Relaxed structures from a DFT study of As substituting for Si at the Σ9 (221)[1-10] symmetric tilt grain boundary in diamond-cubic Si

They can include metastable forms and reference structures, such as a clean host or a free molecule. Learned potentials proposed many of the starting structures, and made any amorphous part.

A periodic cell (AsSi203, charge +1), relaxed in r2SCAN:
204
Lattice="11.549 0 0 0 11.549 0 0 0 31.0026" pbc="T T T"
Si 2.887 6.934 0.262
Si 6.737 6.934 0.262
Si 10.587 6.934 0.262
Si 0.962 5.622 0.679
Si 4.812 5.622 0.679
Si 8.662 5.622 0.679
Si 0.962 10.05 1.24
Si 4.812 10.05 1.24
Si 8.662 10.05 1.241
Si 2.887 8.791 1.648
Si 6.737 8.791 1.649
Si 10.587 8.791 1.649
Si 2.887 1.534 2.094
Si 6.737 1.534 2.093
Si 10.586 1.533 2.093
Si 0.963 0.33 2.695
Si 4.812 0.33 2.695
Si 8.662 0.329 2.696
Si 0.962 4.835 2.903
Si 4.812 4.835 2.903
Si 8.662 4.835 2.902
Si 2.887 3.543 3.329
Si 6.737 3.542 3.327
Si 10.586 3.542 3.327
Si 2.887 8.046 3.89
Si 6.737 8.046 3.89
Si 10.587 8.046 3.89
Si 0.962 6.743 4.306
Si 4.812 6.743 4.306
Si 8.662 6.744 4.306
Si 0.962 11.219 4.914
Si 4.812 11.219 4.913
Si 8.661 11.218 4.914
Si 2.887 9.938 5.298
Si 6.736 9.937 5.299
Si 10.587 9.937 5.299
Si 2.887 2.889 5.633
Si 6.738 2.887 5.629
Si 10.586 2.887 5.629
Si 0.962 1.634 6.189
Si 4.812 1.634 6.189
Si 8.662 1.632 6.192
Si 0.961 6.089 6.58
Si 4.813 6.089 6.58
Si 8.662 6.09 6.58
Si 2.887 4.795 7.021
Si 6.738 4.792 7.016
Si 10.586 4.792 7.016
Si 2.887 9.305 7.543
Si 6.737 9.305 7.544
Si 10.586 9.305 7.544
Si 0.963 8.022 7.937
Si 4.812 8.022 7.937
Si 8.662 8.022 7.94
Si 0.962 0.985 8.469
Si 4.813 0.985 8.468
Si 8.662 0.982 8.473
Si 2.887 11.237 8.902
Si 6.735 11.234 8.907
Si 10.588 11.234 8.907
Si 2.887 4.14 9.302
Si 6.739 4.141 9.295
Si 10.584 4.141 9.295
Si 0.96 2.889 9.858
Si 4.814 2.889 9.858
Si 8.662 2.886 9.861
Si 0.955 7.387 10.182
Si 4.819 7.387 10.182
Si 8.662 7.392 10.185
Si 2.887 6.12 10.566
Si 6.742 6.105 10.571
Si 10.582 6.105 10.571
Si 2.887 10.593 11.179
Si 6.74 10.587 11.185
Si 10.584 10.587 11.185
Si 0.968 9.282 11.582
Si 4.807 9.282 11.582
Si 8.662 9.279 11.601
Si 0.964 2.232 12.158
Si 4.811 2.232 12.158
Si 8.662 2.232 12.164
Si 2.887 0.943 12.593
Si 6.737 0.941 12.596
Si 10.587 0.941 12.595
Si 2.887 5.401 12.769
Si 6.744 5.447 12.788
Si 10.579 5.447 12.788
Si 0.947 4.237 13.407
Si 4.828 4.237 13.407
Si 8.662 4.236 13.407
Si 8.662 8.546 13.844
Si 0.912 8.573 13.833
Si 4.864 8.573 13.833
As 2.888 7.274 14.258
Si 6.75 7.257 14.263
Si 10.575 7.257 14.262
Si 2.887 0.162 14.817
Si 6.738 0.151 14.817
Si 10.585 0.151 14.817
Si 8.662 10.388 15.246
Si 0.971 10.398 15.258
Si 4.803 10.398 15.258
Si 0.942 4.605 15.762
Si 4.833 4.604 15.761
Si 8.662 4.61 15.764
Si 2.887 5.865 16.224
Si 6.744 5.931 16.197
Si 10.58 5.931 16.197
Si 2.888 1.498 16.747
Si 6.737 1.497 16.743
Si 10.587 1.497 16.743
Si 0.964 2.754 17.163
Si 4.812 2.754 17.163
Si 8.662 2.757 17.156
Si 0.961 10.019 17.612
Si 4.813 10.019 17.612
Si 8.662 10.018 17.603
Si 2.887 11.224 18.211
Si 6.739 11.225 18.209
Si 10.585 11.225 18.209
Si 2.887 6.732 18.42
Si 6.74 6.716 18.42
Si 10.584 6.716 18.42
Si 0.955 8.012 18.843
Si 4.819 8.012 18.843
Si 8.662 8.013 18.842
Si 0.96 3.505 19.402
Si 4.814 3.505 19.402
Si 8.662 3.501 19.399
Si 2.887 4.805 19.813
Si 6.739 4.806 19.821
Si 10.584 4.806 19.821
Si 2.887 0.335 20.429
Si 6.737 0.334 20.427
Si 10.586 0.334 20.427
Si 0.962 1.615 20.814
Si 4.812 1.615 20.814
Si 8.662 1.615 20.814
Si 0.963 8.665 21.146
Si 4.812 8.665 21.146
Si 8.662 8.665 21.145
Si 2.887 9.919 21.704
Si 6.737 9.919 21.704
Si 10.586 9.919 21.704
Si 2.887 5.465 22.09
Si 6.738 5.461 22.095
Si 10.586 5.461 22.095
Si 0.962 6.759 22.531
Si 4.813 6.758 22.531
Si 8.662 6.759 22.532
Si 0.962 2.248 23.058
Si 4.812 2.248 23.058
Si 8.662 2.248 23.059
Si 2.887 3.531 23.451
Si 6.737 3.53 23.456
Si 10.586 3.53 23.456
Si 2.887 10.568 23.984
Si 6.737 10.568 23.983
Si 10.587 10.568 23.983
Si 0.962 0.316 24.419
Si 4.812 0.316 24.419
Si 8.662 0.316 24.419
Si 0.963 7.409 24.811
Si 4.812 7.409 24.811
Si 8.662 7.409 24.811
Si 2.887 8.662 25.371
Si 6.737 8.663 25.371
Si 10.587 8.663 25.371
Si 2.887 4.164 25.697
Si 6.737 4.163 25.701
Si 10.586 4.163 25.701
Si 0.962 5.444 26.085
Si 4.812 5.444 26.085
Si 8.662 5.444 26.086
Si 0.962 0.97 26.693
Si 4.812 0.97 26.693
Si 8.662 0.969 26.693
Si 2.887 2.272 27.107
Si 6.737 2.272 27.109
Si 10.586 2.272 27.109
Si 2.887 9.317 27.673
Si 6.737 9.317 27.673
Si 10.587 9.317 27.673
Si 0.963 10.61 28.096
Si 4.812 10.61 28.096
Si 8.662 10.609 28.096
Si 0.962 6.104 28.304
Si 4.812 6.104 28.304
Si 8.662 6.104 28.304
Si 2.887 7.308 28.907
Si 6.737 7.308 28.907
Si 10.586 7.308 28.907
Si 2.887 3.017 29.349
Si 6.737 3.016 29.351
Si 10.586 3.016 29.351
Si 0.962 4.275 29.759
Si 4.812 4.275 29.759
Si 8.662 4.275 29.759
Si 0.963 11.397 30.32
Si 4.812 11.397 30.32
Si 8.662 11.396 30.32
Si 2.887 1.161 30.738
Si 6.737 1.16 30.738
Si 10.586 1.16 30.738

A periodic cell (AsSi203, charge +1), relaxed in r2SCAN:
204
Lattice="11.549 0 0 0 11.549 0 0 0 31.0026" pbc="T T T"
Si 2.887 6.933 0.262
Si 6.736 6.933 0.262
Si 10.586 6.933 0.262
Si 0.962 5.621 0.679
Si 4.811 5.621 0.679
Si 8.661 5.62 0.679
Si 0.962 10.048 1.241
Si 4.812 10.048 1.241
Si 8.661 10.048 1.241
Si 2.887 8.789 1.65
Si 6.737 8.789 1.649
Si 10.586 8.789 1.649
Si 2.887 1.532 2.093
Si 6.736 1.533 2.093
Si 10.586 1.533 2.093
Si 0.962 0.329 2.696
Si 4.812 0.329 2.696
Si 8.661 0.329 2.695
Si 0.962 4.834 2.903
Si 4.811 4.834 2.903
Si 8.661 4.834 2.903
Si 2.887 3.542 3.326
Si 6.736 3.542 3.327
Si 10.586 3.542 3.327
Si 2.887 8.045 3.892
Si 6.737 8.045 3.891
Si 10.586 8.045 3.891
Si 0.962 6.743 4.307
Si 4.812 6.743 4.307
Si 8.661 6.742 4.308
Si 0.961 11.218 4.914
Si 4.812 11.218 4.914
Si 8.661 11.219 4.914
Si 2.886 9.938 5.3
Si 6.737 9.937 5.299
Si 10.585 9.937 5.299
Si 2.887 2.888 5.629
Si 6.737 2.888 5.629
Si 10.586 2.888 5.629
Si 0.962 1.635 6.188
Si 4.812 1.635 6.188
Si 8.661 1.635 6.189
Si 0.962 6.09 6.581
Si 4.812 6.09 6.581
Si 8.661 6.088 6.583
Si 2.887 4.793 7.017
Si 6.735 4.792 7.02
Si 10.587 4.792 7.02
Si 2.887 9.303 7.545
Si 6.737 9.305 7.543
Si 10.585 9.305 7.543
Si 0.961 8.023 7.94
Si 4.813 8.023 7.941
Si 8.661 8.022 7.942
Si 0.96 0.985 8.468
Si 4.814 0.985 8.468
Si 8.661 0.987 8.468
Si 2.887 11.241 8.9
Si 6.738 11.236 8.904
Si 10.584 11.236 8.904
Si 2.887 4.146 9.298
Si 6.737 4.145 9.301
Si 10.586 4.145 9.301
Si 0.965 2.889 9.856
Si 4.809 2.889 9.856
Si 8.661 2.89 9.859
Si 0.961 7.388 10.184
Si 4.813 7.388 10.184
Si 8.661 7.39 10.186
Si 2.887 6.111 10.574
Si 6.737 6.11 10.577
Si 10.585 6.11 10.577
Si 2.887 10.565 11.172
Si 6.741 10.585 11.178
Si 10.582 10.585 11.178
Si 0.954 9.279 11.593
Si 4.819 9.279 11.593
Si 8.661 9.278 11.6
Si 0.945 2.248 12.169
Si 4.829 2.248 12.169
Si 8.661 2.247 12.164
Si 2.887 0.96 12.522
Si 6.743 0.94 12.585
Si 10.579 0.94 12.585
Si 2.887 5.452 12.791
Si 6.736 5.457 12.796
Si 10.586 5.457 12.796
Si 0.962 4.254 13.405
Si 4.812 4.254 13.404
Si 8.661 4.253 13.406
Si 0.97 8.528 13.83
Si 4.804 8.528 13.83
Si 8.662 8.538 13.842
Si 2.887 7.268 14.262
Si 6.738 7.28 14.265
Si 10.585 7.28 14.265
As 2.887 0.16 14.818
Si 6.748 0.174 14.815
Si 10.575 0.174 14.815
Si 8.662 10.381 15.245
Si 0.912 10.357 15.254
Si 4.862 10.356 15.254
Si 0.962 4.623 15.759
Si 4.811 4.623 15.759
Si 8.661 4.621 15.762
Si 2.887 5.929 16.19
Si 6.737 5.932 16.188
Si 10.585 5.932 16.188
Si 2.887 1.511 16.817
Si 6.745 1.499 16.75
Si 10.578 1.499 16.75
Si 0.946 2.77 17.148
Si 4.828 2.77 17.148
Si 8.662 2.771 17.157
Si 0.954 10.012 17.614
Si 4.819 10.012 17.614
Si 8.661 10.01 17.602
Si 2.887 11.202 18.219
Si 6.744 11.224 18.21
Si 10.579 11.224 18.21
Si 2.887 6.712 18.413
Si 6.738 6.712 18.412
Si 10.585 6.712 18.412
Si 0.962 7.998 18.844
Si 4.812 7.998 18.844
Si 8.661 8.005 18.843
Si 0.966 3.5 19.401
Si 4.808 3.5 19.401
Si 8.661 3.502 19.401
Si 2.887 4.806 19.819
Si 6.736 4.804 19.817
Si 10.587 4.804 19.817
Si 2.887 0.33 20.437
Si 6.738 0.329 20.43
Si 10.585 0.329 20.43
Si 0.96 1.611 20.812
Si 4.814 1.611 20.812
Si 8.661 1.613 20.813
Si 0.961 8.661 21.144
Si 4.813 8.661 21.144
Si 8.661 8.66 21.143
Si 2.887 9.91 21.706
Si 6.737 9.913 21.705
Si 10.585 9.914 21.705
Si 2.887 5.457 22.095
Si 6.735 5.456 22.092
Si 10.588 5.456 22.092
Si 0.962 6.754 22.531
Si 4.812 6.754 22.531
Si 8.661 6.753 22.529
Si 0.963 2.244 23.059
Si 4.811 2.244 23.058
Si 8.661 2.244 23.059
Si 2.887 3.526 23.456
Si 6.736 3.526 23.455
Si 10.586 3.526 23.455
Si 2.887 10.565 23.985
Si 6.737 10.564 23.984
Si 10.586 10.564 23.984
Si 0.962 0.312 24.42
Si 4.812 0.312 24.419
Si 8.661 0.312 24.42
Si 0.962 7.405 24.81
Si 4.812 7.405 24.81
Si 8.661 7.404 24.809
Si 2.887 8.658 25.371
Si 6.737 8.658 25.371
Si 10.586 8.658 25.371
Si 2.887 4.159 25.701
Si 6.736 4.159 25.7
Si 10.586 4.159 25.7
Si 0.962 5.44 26.086
Si 4.811 5.44 26.086
Si 8.661 5.44 26.085
Si 0.962 0.966 26.694
Si 4.811 0.966 26.694
Si 8.661 0.966 26.694
Si 2.887 2.268 27.11
Si 6.736 2.269 27.11
Si 10.586 2.268 27.11
Si 2.887 9.314 27.673
Si 6.737 9.314 27.673
Si 10.586 9.314 27.673
Si 0.962 10.606 28.097
Si 4.812 10.606 28.097
Si 8.661 10.607 28.097
Si 0.962 6.101 28.304
Si 4.811 6.101 28.304
Si 8.661 6.101 28.304
Si 2.887 7.306 28.907
Si 6.736 7.305 28.907
Si 10.586 7.305 28.907
Si 2.887 3.014 29.351
Si 6.736 3.014 29.351
Si 10.586 3.014 29.351
Si 0.962 4.273 29.759
Si 4.811 4.273 29.759
Si 8.661 4.273 29.759
Si 0.962 11.394 30.321
Si 4.812 11.394 30.321
Si 8.661 11.394 30.321
Si 2.887 1.158 30.738
Si 6.736 1.158 30.738
Si 10.586 1.158 30.738

A periodic cell (AsSi203, charge +1), relaxed in r2SCAN:
204
Lattice="11.549 0 0 0 11.549 0 0 0 31.0026" pbc="T T T"
Si 2.887 6.933 0.26
Si 6.736 6.934 0.26
Si 10.586 6.933 0.261
Si 0.962 5.622 0.678
Si 4.812 5.621 0.678
Si 8.661 5.621 0.678
Si 0.962 10.049 1.239
Si 4.811 10.049 1.239
Si 8.661 10.049 1.239
Si 2.887 8.79 1.647
Si 6.736 8.79 1.647
Si 10.586 8.79 1.647
Si 2.887 1.533 2.091
Si 6.737 1.533 2.091
Si 10.586 1.533 2.091
Si 0.962 0.329 2.693
Si 4.811 0.329 2.694
Si 8.661 0.329 2.694
Si 0.962 4.835 2.902
Si 4.812 4.834 2.901
Si 8.661 4.834 2.901
Si 2.887 3.542 3.325
Si 6.736 3.541 3.326
Si 10.586 3.542 3.325
Si 2.887 8.046 3.888
Si 6.736 8.046 3.888
Si 10.586 8.046 3.888
Si 0.962 6.744 4.306
Si 4.812 6.743 4.304
Si 8.661 6.743 4.303
Si 0.962 11.218 4.912
Si 4.811 11.218 4.912
Si 8.661 11.218 4.912
Si 2.886 9.937 5.296
Si 6.736 9.937 5.297
Si 10.586 9.938 5.296
Si 2.887 2.888 5.627
Si 6.737 2.886 5.629
Si 10.586 2.887 5.627
Si 0.962 1.634 6.186
Si 4.81 1.633 6.189
Si 8.663 1.633 6.189
Si 0.962 6.089 6.58
Si 4.812 6.089 6.577
Si 8.661 6.089 6.577
Si 2.888 4.793 7.014
Si 6.736 4.792 7.016
Si 10.585 4.793 7.014
Si 2.889 9.304 7.541
Si 6.736 9.306 7.542
Si 10.584 9.304 7.542
Si 0.962 8.027 7.937
Si 4.813 8.021 7.937
Si 8.66 8.021 7.937
Si 0.962 0.987 8.467
Si 4.812 0.985 8.47
Si 8.661 0.985 8.47
Si 2.884 11.235 8.901
Si 6.736 11.236 8.904
Si 10.589 11.235 8.902
Si 2.888 4.141 9.292
Si 6.736 4.143 9.294
Si 10.585 4.141 9.291
Si 0.962 2.891 9.856
Si 4.812 2.89 9.858
Si 8.661 2.89 9.858
Si 0.962 7.371 10.179
Si 4.816 7.39 10.182
Si 8.657 7.39 10.182
Si 2.895 6.106 10.567
Si 6.737 6.105 10.573
Si 10.579 6.106 10.567
Si 2.904 10.595 11.185
Si 6.736 10.593 11.18
Si 10.569 10.595 11.185
Si 0.962 9.299 11.535
Si 4.819 9.278 11.594
Si 8.654 9.278 11.594
Si 0.962 2.237 12.158
Si 4.814 2.241 12.161
Si 8.66 2.241 12.161
Si 6.737 0.947 12.593
Si 2.888 0.95 12.591
Si 10.586 0.95 12.591
Si 2.881 5.436 12.78
Si 10.591 5.436 12.78
Si 6.736 5.453 12.792
Si 0.962 4.237 13.407
Si 4.813 4.248 13.404
Si 8.659 4.248 13.404
As 0.962 8.533 13.842
Si 4.824 8.558 13.841
Si 8.649 8.558 13.841
Si 2.941 7.237 14.264
Si 10.533 7.237 14.263
Si 6.737 7.268 14.261
Si 2.902 0.159 14.811
Si 6.736 0.165 14.817
Si 10.571 0.159 14.811
Si 4.818 10.394 15.25
Si 8.654 10.394 15.25
Si 0.962 10.432 15.27
Si 0.962 4.608 15.763
Si 4.811 4.622 15.761
Si 8.662 4.622 15.761
Si 2.876 5.925 16.207
Si 6.737 5.934 16.192
Si 10.597 5.925 16.207
Si 2.883 1.497 16.746
Si 6.737 1.508 16.741
Si 10.59 1.497 16.746
Si 0.962 2.759 17.161
Si 4.808 2.764 17.153
Si 8.666 2.764 17.153
Si 0.962 10.005 17.618
Si 4.815 10.018 17.605
Si 8.658 10.018 17.604
Si 2.889 11.22 18.206
Si 6.737 11.232 18.205
Si 10.584 11.22 18.206
Si 2.891 6.718 18.426
Si 6.737 6.714 18.416
Si 10.582 6.718 18.426
Si 4.816 8.011 18.843
Si 8.657 8.011 18.842
Si 0.962 7.999 18.852
Si 0.962 3.504 19.403
Si 4.811 3.502 19.398
Si 8.662 3.502 19.398
Si 2.888 4.804 19.822
Si 6.737 4.804 19.816
Si 10.585 4.804 19.822
Si 2.885 0.331 20.426
Si 6.737 0.333 20.426
Si 10.588 0.331 20.426
Si 0.962 1.613 20.813
Si 4.811 1.612 20.81
Si 8.662 1.612 20.81
Si 4.812 8.663 21.145
Si 8.661 8.663 21.145
Si 0.962 8.664 21.15
Si 2.888 9.917 21.704
Si 6.736 9.918 21.703
Si 10.585 9.917 21.704
Si 2.887 5.46 22.096
Si 6.737 5.458 22.092
Si 10.586 5.46 22.096
Si 0.962 6.755 22.533
Si 4.813 6.756 22.53
Si 8.661 6.756 22.53
Si 0.962 2.245 23.058
Si 4.811 2.245 23.056
Si 8.662 2.245 23.056
Si 2.887 3.528 23.455
Si 6.736 3.527 23.453
Si 10.586 3.528 23.455
Si 2.887 10.566 23.983
Si 6.736 10.566 23.983
Si 10.586 10.566 23.983
Si 0.962 0.314 24.419
Si 4.812 0.314 24.418
Si 8.661 0.314 24.418
Si 0.962 7.407 24.811
Si 4.812 7.407 24.809
Si 8.661 7.407 24.809
Si 2.887 8.66 25.37
Si 6.737 8.661 25.37
Si 10.586 8.66 25.37
Si 2.887 4.161 25.7
Si 6.736 4.16 25.698
Si 10.586 4.161 25.7
Si 0.962 5.442 26.085
Si 4.812 5.442 26.084
Si 8.661 5.442 26.084
Si 0.962 0.968 26.693
Si 4.811 0.968 26.692
Si 8.661 0.968 26.692
Si 2.887 2.27 27.109
Si 6.736 2.27 27.108
Si 10.586 2.27 27.109
Si 2.887 9.316 27.672
Si 6.737 9.316 27.672
Si 10.586 9.316 27.672
Si 0.962 10.608 28.095
Si 4.812 10.608 28.095
Si 8.661 10.608 28.095
Si 0.962 6.102 28.304
Si 4.812 6.102 28.303
Si 8.661 6.102 28.303
Si 2.887 7.307 28.906
Si 6.736 7.307 28.905
Si 10.586 7.307 28.906
Si 2.887 3.015 29.35
Si 6.736 3.015 29.349
Si 10.586 3.015 29.35
Si 0.962 4.274 29.759
Si 4.812 4.274 29.758
Si 8.661 4.274 29.758
Si 0.962 11.396 30.319
Si 4.811 11.396 30.319
Si 8.661 11.396 30.319
Si 2.887 1.159 30.736
Si 6.736 1.159 30.737
Si 10.586 1.159 30.736

A periodic cell (AsSi203, charge +1), relaxed in r2SCAN:
204
Lattice="11.549 0 0 0 11.549 0 0 0 31.0026" pbc="T T T"
Si 2.886 6.933 0.26
Si 6.736 6.934 0.259
Si 10.585 6.933 0.26
Si 0.961 5.622 0.678
Si 4.811 5.621 0.677
Si 8.66 5.621 0.677
Si 0.961 10.05 1.238
Si 4.811 10.05 1.239
Si 8.66 10.05 1.239
Si 2.886 8.79 1.646
Si 6.736 8.79 1.646
Si 10.585 8.79 1.646
Si 2.886 1.534 2.091
Si 6.736 1.533 2.091
Si 10.585 1.534 2.091
Si 0.961 0.33 2.692
Si 4.811 0.33 2.693
Si 8.661 0.33 2.693
Si 0.961 4.835 2.903
Si 4.811 4.834 2.901
Si 8.66 4.834 2.901
Si 2.886 3.542 3.325
Si 6.736 3.541 3.327
Si 10.585 3.542 3.325
Si 2.887 8.045 3.887
Si 6.736 8.046 3.887
Si 10.584 8.045 3.887
Si 0.961 6.745 4.306
Si 4.811 6.743 4.303
Si 8.66 6.743 4.303
Si 0.961 11.219 4.911
Si 4.811 11.219 4.912
Si 8.659 11.219 4.912
Si 2.886 9.938 5.294
Si 6.735 9.937 5.297
Si 10.585 9.938 5.294
Si 2.886 2.889 5.627
Si 6.736 2.886 5.631
Si 10.585 2.889 5.627
Si 0.961 1.635 6.185
Si 4.809 1.632 6.19
Si 8.662 1.632 6.19
Si 0.961 6.086 6.581
Si 4.813 6.089 6.577
Si 8.659 6.089 6.577
Si 2.888 4.793 7.017
Si 6.736 4.791 7.018
Si 10.583 4.793 7.017
Si 2.894 9.303 7.538
Si 6.736 9.307 7.542
Si 10.577 9.303 7.538
Si 0.961 8.034 7.929
Si 4.815 8.019 7.94
Si 8.656 8.019 7.94
Si 0.961 0.994 8.466
Si 4.813 0.989 8.473
Si 8.658 0.989 8.473
Si 2.88 11.237 8.892
Si 6.736 11.235 8.908
Si 10.591 11.237 8.892
Si 2.884 4.143 9.294
Si 6.736 4.143 9.296
Si 10.587 4.143 9.294
Si 0.961 2.892 9.863
Si 4.811 2.891 9.865
Si 8.661 2.891 9.865
Si 0.961 7.335 10.152
Si 4.818 7.388 10.183
Si 8.653 7.388 10.183
Si 2.904 6.1 10.589
Si 6.736 6.099 10.583
Si 10.567 6.1 10.589
Si 2.938 10.617 11.174
Si 6.736 10.594 11.184
Si 10.533 10.617 11.174
As 0.961 9.273 11.609
Si 4.824 9.261 11.613
Si 8.648 9.261 11.613
Si 0.961 2.24 12.163
Si 4.814 2.234 12.164
Si 8.657 2.234 12.164
Si 6.736 0.94 12.601
Si 2.881 0.951 12.611
Si 10.59 0.951 12.611
Si 2.885 5.438 12.804
Si 6.736 5.441 12.8
Si 10.586 5.438 12.804
Si 0.961 4.238 13.414
Si 4.812 4.237 13.412
Si 8.659 4.237 13.412
Si 0.962 8.515 13.919
Si 4.819 8.538 13.859
Si 8.654 8.538 13.858
Si 2.905 7.262 14.259
Si 6.736 7.265 14.263
Si 10.567 7.263 14.259
Si 2.895 0.157 14.829
Si 6.736 0.158 14.825
Si 10.576 0.157 14.829
Si 0.961 10.412 15.247
Si 4.816 10.391 15.249
Si 8.655 10.391 15.249
Si 0.961 4.613 15.77
Si 4.811 4.616 15.768
Si 8.66 4.615 15.768
Si 2.883 5.926 16.193
Si 6.736 5.928 16.192
Si 10.588 5.926 16.193
Si 6.736 1.504 16.749
Si 2.887 1.503 16.752
Si 10.585 1.503 16.752
Si 0.962 2.76 17.162
Si 4.811 2.762 17.161
Si 8.661 2.762 17.161
Si 0.961 10.015 17.605
Si 4.813 10.017 17.605
Si 8.659 10.017 17.605
Si 2.887 11.222 18.205
Si 6.736 11.226 18.207
Si 10.584 11.222 18.205
Si 2.887 6.717 18.416
Si 6.736 6.715 18.415
Si 10.584 6.717 18.416
Si 0.961 8.007 18.84
Si 4.812 8.009 18.84
Si 8.659 8.009 18.84
Si 0.961 3.505 19.403
Si 4.811 3.505 19.403
Si 8.661 3.505 19.403
Si 2.886 4.807 19.819
Si 6.736 4.807 19.819
Si 10.585 4.807 19.819
Si 2.885 0.332 20.425
Si 6.736 0.333 20.427
Si 10.586 0.332 20.425
Si 0.961 1.614 20.812
Si 4.81 1.613 20.811
Si 8.661 1.613 20.811
Si 0.961 8.664 21.142
Si 4.811 8.663 21.142
Si 8.66 8.663 21.142
Si 2.886 9.917 21.701
Si 6.736 9.917 21.701
Si 10.585 9.917 21.701
Si 2.886 5.462 22.093
Si 6.736 5.461 22.093
Si 10.585 5.462 22.093
Si 0.961 6.758 22.529
Si 4.811 6.758 22.529
Si 8.66 6.758 22.529
Si 0.961 2.247 23.057
Si 4.81 2.246 23.056
Si 8.661 2.246 23.056
Si 2.886 3.529 23.453
Si 6.736 3.528 23.453
Si 10.585 3.529 23.453
Si 2.886 10.567 23.981
Si 6.736 10.567 23.981
Si 10.585 10.567 23.981
Si 0.961 0.315 24.417
Si 4.811 0.315 24.417
Si 8.66 0.315 24.417
Si 0.961 7.408 24.809
Si 4.811 7.408 24.809
Si 8.66 7.408 24.809
Si 2.886 8.662 25.369
Si 6.736 8.662 25.369
Si 10.585 8.661 25.369
Si 2.886 4.162 25.698
Si 6.736 4.162 25.698
Si 10.585 4.162 25.698
Si 0.961 5.443 26.084
Si 4.811 5.443 26.083
Si 8.66 5.443 26.083
Si 0.961 0.968 26.691
Si 4.811 0.968 26.691
Si 8.66 0.968 26.691
Si 2.886 2.271 27.107
Si 6.735 2.271 27.107
Si 10.585 2.271 27.107
Si 2.886 9.316 27.671
Si 6.736 9.316 27.671
Si 10.585 9.316 27.671
Si 0.961 10.608 28.094
Si 4.811 10.609 28.094
Si 8.66 10.609 28.094
Si 0.961 6.103 28.303
Si 4.811 6.103 28.302
Si 8.66 6.103 28.302
Si 2.886 7.307 28.905
Si 6.735 7.307 28.905
Si 10.585 7.307 28.905
Si 2.886 3.016 29.348
Si 6.736 3.015 29.348
Si 10.585 3.016 29.348
Si 0.961 4.274 29.759
Si 4.811 4.274 29.757
Si 8.66 4.274 29.757
Si 0.961 11.396 30.318
Si 4.811 11.396 30.318
Si 8.66 11.396 30.318
Si 2.886 1.16 30.736
Si 6.735 1.16 30.736
Si 10.585 1.16 30.736
